Computed values

PBEsol (partly with r2SCAN force constants) + T-matrix gives yttrium at the carbon position in 3C-SiC (F-43m) (q = +3, Y displaced from the lattice site after relaxation) (remark: not checked against measurements; the defect's scattering is probably a little low; a charged defect's resonance can depend on the cell's size; from a small supercell, whose images affect the defect strongly) a lowest resonant phonon-scattering frequency (sharp or broad, from the scattering phase shifts) of 2.8 THz. PBEsol (partly with r2SCAN force constants) + T-matrix gives a substitutional nitrogen atom in C (Fd-3m) (charge state q = 0, spin S = 1/2) (remark: not checked against measurements; leaves out scattering by the defect's spin or reorientation; from a small supercell, whose images affect the defect strongly) a lowest resonant phonon-scattering frequency (sharp or broad, from the scattering phase shifts) of 25 THz. r2SCAN + T-matrix gives phosphorus at the hafnium position in monoclinic HfO2 (q = -1, P displaced from the lattice site after relaxation) (remark: not checked against measurements; the defect's scattering is probably a little low; a charged defect's resonance can depend on the cell's size; the host's anharmonic force constants fit less well than usual) a lowest resonant phonon-scattering frequency (sharp or broad, from the scattering phase shifts) of 4.5 THz. r2SCAN + T-matrix predicts that tantalum at the aluminum position in wurtzite AlN (P63mc) (neutral defect with 2 unpaired electrons) (remark: not checked against measurements; leaves out scattering by the defect's spin or reorientation) has a lowest resonant phonon-scattering frequency (sharp or broad, from the scattering phase shifts) of 2.7 THz. HSE06 (partly with r2SCAN force constants) + T-matrix predicts that the O vacancy in monoclinic Ga2O3 (O site with threefold coordination, two of its neighbors tetrahedral Ga, neutral defect) (remark: not checked against measurements; a lower structure may have been missed; this charge state may not be the stable one) has a lowest resonant phonon-scattering frequency (sharp or broad, from the scattering phase shifts) of 3.7 THz. r2SCAN + T-matrix gives Pt on Ga's site in wurtzite GaN (P63mc) (neutral, 3 unpaired electrons) (remark: not checked against measurements; leaves out scattering by the defect's spin or reorientation) a lowest resonant phonon-scattering frequency (sharp or broad, from the scattering phase shifts) of 2.1 THz. PBEsol (partly with r2SCAN force constants) + T-matrix predicts that an iron interstitial defect in zinc-blende GaAs (F-43m) (neutral defect with 2 unpaired electrons) (remark: not checked against measurements; leaves out scattering by the defect's spin or reorientation) has a lowest resonant phonon-scattering frequency (sharp or broad, from the scattering phase shifts) of 3.2 THz. PBEsol (partly with r2SCAN force constants) + T-matrix gives lanthanum at the silicon position in beta-Si3N4 (P63/m) (-1 charge state, La relaxes to an interstitial-like position next to the vacated site) (remark: not checked against measurements; the defect's scattering is probably a little low; a charged defect's resonance can depend on the cell's size; this method makes the pure crystal's conductivity far too high) a lowest resonant phonon-scattering frequency (sharp or broad, from the scattering phase shifts) of 2.3 THz. PBEsol (partly with r2SCAN force constants) + T-matrix predicts that a lithium interstitial defect in zinc-blende Ge0.5Si0.5 (ordered cell, defect charge +1) (remark: not checked against measurements; the real, disordered material conducts heat much less well) has a lowest resonant phonon-scattering frequency (sharp or broad, from the scattering phase shifts) of 4.4 THz.